Simulation summary

At the HSE06@PBE level, a (110) slab of InN (≈11-Å-thick layer) shows a calculated minimum direct energy gap of 0.921 eV.
According to PBE, tetragonal Co2NiSi6(100) [I4/mmm] (slab thickness = 5.6 Å) (remark: doubtful: it includes the strain energy of another functional's geometry) has a surface energy σ of 1.61 J/m².
At the PET-OMat-S (machine-learned potential) level, hexagonal Ga2AuBi3 [P6/mmm] shows a ΔHf of 0.08 eV/atom.
According to PBEsol, orthorhombic IrPdSi2(100) [Pmn2_1] (slab thickness = 5.2 Å) has a DOS near EF (about ±0.4 eV) of 0.385 states/eV per atom.
At the PBE+D3(BJ) level, a Re atom occupying a Mo lattice site (next to 6 S) in trigonal ordered MoS1.5Te0.5 [P3m1] (1-in-8 replacement) shows an energy of substitution of 1.80 eV.
According to PBEsol, ScVB2 [P21/m] has a length of lattice vector a of 4.608 Å, a unit-cell parameter b of 3.050 Å, a unit cell dimension c of 6.110 Å, a theoretical density of 4.556 g/cc, an average distance from each atom to its closest neighbor of 2.063 Å and a conventional unit-cell parameter β of 93.93 degrees.
According to SCAN, orthorhombic Ga3P2As(010) [Imm2] (slab thickness = 17.8 Å) has an ionisation energy of 5.36 eV.
According to r²SCAN+SOC, a neutral Cu vacancy (6-fold site) in cubic LuCu5 [F-43m] (24-atom supercell) has a DOS near EF (about ±0.4 eV) of 0.456 states/eV per atom.
At the HSE06@PBE level, orthorhombic AlTaO4(010) [Pbcn] (slab thickness = 5.6 Å) shows an E_vac − E_CBM of 2.44 eV.
According to PBE, tetragonal In2GaAs3(100) [I-4m2] (slab thickness = 6.3 Å) has an E_vac − E_CBM of 4.57 eV.
At the PBE level, WRu3O8 [P2/m] shows a length of lattice vector a of 4.629 Å, a unit-cell parameter b of 3.059 Å and a unit cell dimension c of 9.279 Å.
At the PBE level, a neutral S vacancy (site 1 of 3) in monoclinic Au2SnS3 [Cc] (36-atom supercell, elemental reference states) shows an E_form of 1.02 eV.
At the PBE level, a neutral Sc vacancy (site 1 of 3) in monoclinic YSc5N6 [C2/m] (24-atom supercell, elemental reference states) shows an E_form of 9.00 eV.
At the revPBE level, a (11-20) film of MgZn4S5 (about 8 Å thick (on the ordered crystal's own axes), with O for the outermost S) shows an ionisation energy of 5.43 eV.
At the r2SCAN level, rhombohedral AgCrS2 [R3m] shows a magnetic moment per atom of 0.75 μB/atom.
According to PBE, monoclinic Zr3Si3N8 [Pm] has a theoretical density of 4.089 g/cc, an average distance from each atom to its closest neighbor of 1.834 Å, a length of lattice vector a of 7.988 Å, a unit-cell parameter b of 3.177 Å, a unit cell dimension c of 8.386 Å and a conventional unit-cell parameter β of 116.2 degrees.
In the lab, TaC (Fm-3m) shows a work function of 3.93 eV (298 K). At the r2SCAN level, zinc-blende TaC(110) (slab thickness = 8.4 Å) shows a work function Φ of 4.13 eV.
At the LDA level, hexagonal ordered Ta0.5Nb0.5STe [P-6m2] (remark: doubtful) shows a DOS near EF (about ±0.4 eV) of 0.804 states/eV per atom.
At the LDA level, monoclinic ordered GaAs0.2Sb0.8(010) [Cm] (slab thickness = 4.3 Å) shows an E_vac − E_CBM of 3.89 eV.
According to PET-OMAD-S (machine-learned potential), hexagonal PtAu(11-20) [P-6m2] (slab thickness = 6.9 Å) has a surface energy σ of 1.61 J/m².
At the PBE+D3(BJ) level, a sheet of MgNSe3 [R-3] (1 layer) shows a cleaving energy of 0.44 J/m².
In experiments on CrSi2 (P6222), the work function is 3.78 eV. At the BLYP level, the (0001) surface of C40 CrSi2 [P6222] (10.6 Å film) (remark: doubtful) shows a work function Φ of 3.88 eV.
At the PBE+D3(BJ) level, hexagonal Al3Ge [P6_3/mmc] shows a DOS near EF (about ±0.4 eV) of 0.438 states/eV per atom.
According to r2SCAN, a S atom occupying a Te lattice site in wurtzite MgTe (1-in-18 replacement) has a length of lattice vector a of 4.540 Å, a unit cell dimension c of 7.393 Å, an average distance from the impurity site to the 4 nearest atoms of 2.516 Å and a per-atom volume change ΔV/V0 of -2.171 %.
At the SevenNet-l3i5 (machine-learned potential) level, a S atom occupying an I lattice site in γ-CuI (1-in-16 replacement) shows an energy of substitution of 0.06 eV.
At the PBE+D3(BJ) level, Sb substituting for Mo (next to 3 S and 3 Se) in Mo2S3Se [Pmn21] (12.5% Sb) shows a net magnetic moment of the simulation cell (spin only) of 0.996 Bohr magnetons and a largest single-site spin moment (m_max) of 0.226 Bohr magnetons.
At the PBE+D3(BJ) level, monoclinic ordered Hf0.5Ti0.5S2 [P2/m] shows a length of lattice vector a of 5.637 Å, a unit-cell parameter b of 3.492 Å, a unit cell dimension c of 6.038 Å, a theoretical density of 4.955 g/cc, an average distance from each atom to its closest neighbor of 2.449 Å and a conventional unit-cell parameter β of 90.04 degrees.
Measurements on ZrO2 (monoclinic, P21/c) find a mean surface energy of 2.9 J/m² (surface enthalpy, hydrated surface, averaged over facets, calorimetry on nanoparticles). At the rigid-ion Morse (force field) level, monoclinic ZrO2(010) [P2_1/c] (slab thickness = 10.4 Å) (remark: doubtful: the cell's symmetry or starting geometry may have kept it from a lower structure) shows a surface energy σ of 3.88 J/m².
According to PET-MAD-S 1.6 (machine-learned potential), CsCl-type ScCd(110) (slab thickness = 7.4 Å) has a surface energy σ of 1.25 J/m².
At the PBE level, rock-salt ScBi(001) [Fm-3m] (slab thickness = 9.0 Å) shows a work function Φ of 3.99 eV.
At the PBEsol level, neutral antisite C on the Ge sublattice in monoclinic Si5C3Ge2 [C2] (30-atom supercell) shows an average outward relaxation of the first-neighbor shell around the defect of -0.317 Å and a maximum host-atom displacement of 0.350 Å.
At the rev-vdW-DF2 level, Li substituting for Sn in SnPb3Te4 [R3m] (1 in 4) shows a calculated widest band gap in the vicinity of the Fermi level of 0.560 eV and a calculated HOMO-LUMO gap of 0.000 eV.